Calculations on the iron cobalt platinum nitride Fe2CoPtN (P4/mmm) with r2SCAN yield a DOS at the Fermi level of 0.55 per eV per atom.
With r2SCAN, we obtain for Nb2Si (Pnma) a DOS at the Fermi level of 0.35 per eV per atom.
Calculations on the lanthanum palladium arsenide La2Pd6As (R-3m) with r2SCAN yield a DOS at the Fermi level of 0.58 per eV per atom.
With r2SCAN, we obtain for the hafnium titanium arsenide HfTiAs (P4/nmm) a DOS at the Fermi level of 0.49 per eV per atom.
Calculations on La2Si2I (Imma) with r2SCAN+rVV10 yield a DOS at the Fermi level of 0.27 per eV per atom.
Calculations on ScMgZn2 intermetallic (Cmcm) with r2SCAN yield a DOS at the Fermi level of 0.48 per eV per atom.
Calculations on the scandium hafnium zirconium oxide ScHfZr2O (P4/mmm) with r2SCAN yield a DOS at the Fermi level of 0.96 per eV per atom.
With r2SCAN, we obtain for Hf4C2BiAs (P-6m2) a DOS at the Fermi level of 0.39 per eV per atom.
Calculations on Ba2MgAu3Sn4 intermetallic (P-4m2) with r2SCAN yield a DOS at the Fermi level of 0.35 per eV per atom.
With r2SCAN, we obtain for BiHfGe2O8 (I-4m2) a DOS at the Fermi level of 0.19 per eV per atom.
With r2SCAN, we obtain for Ba3Pb2SbO9 (P-1) a DOS at the Fermi level of 0.083 per eV per atom.
With r2SCAN, we obtain for Pd2Pt5Cu2 (C2/m) a DOS at the Fermi level of 1.23 per eV per atom.
Calculations on Ca2PdIn8 intermetallic (P4/mmm) with r2SCAN yield a DOS at the Fermi level of 0.39 per eV per atom.
With r2SCAN+rVV10, we obtain for the titanium tantalum selenide TiTaSe4 (P2/m) a DOS at the Fermi level of 0.38 per eV per atom.
With r2SCAN, we obtain for La2Ni4As3P (P-4m2) a DOS at the Fermi level of 0.40 per eV per atom.
With r2SCAN, we obtain for SmCuSi (P63/mmc) a DOS at the Fermi level of 0.45 per eV per atom.